Computed values

PBE0-D3(BJ)//ωB97X-D3(BJ) predicts that the gas-phase ion-pair formation e⁻ + Fe(CO)4(CNMe) → Fe(CO)4⁺ + CNMe⁻ (as loosely held pieces) + e⁻ (CNMe: methyl isocyanide) (remark: not checked against measurements; the double hybrid and the other functionals disagree; a ground state's spin is unsure) has a thermochemical threshold energy at 0 K of 9.41 eV.
ωB97M-V//ωB97X-D3(BJ) gives the PF<sub>3</sub>⁺ + W(PF<sub>3</sub>) + 2e⁻ fragmentation channel of gas-phase W(PF<sub>3</sub>)<sub>2</sub> under electron impact (remark: not checked against measurements; a ground state's spin is unsure) a thermochemical threshold energy at 0 K of 13.06 eV.
B2GP-PLYP-D3(BJ)//ωB97X-D3(BJ) predicts that the gas-phase dissociative electron attachment e⁻ + Al(C5Me5)Me2 → AlMe2 + C5Me5⁻ (remark: not checked against measurements) has a thermochemical threshold energy at 0 K of 1.97 eV.
CCSD(T)//ωB97X-D3(BJ) gives the gas-phase ion-pair formation e⁻ + 1,4-C6H4(NH2)2 → C6H6N⁺ (SMILES Nc1cc[c]cc1) + NH2⁻ + e⁻ (parent molecule: 1,4-diaminobenzene) (remark: not checked against measurements) a thermochemical threshold energy at 0 K of 11.34 eV.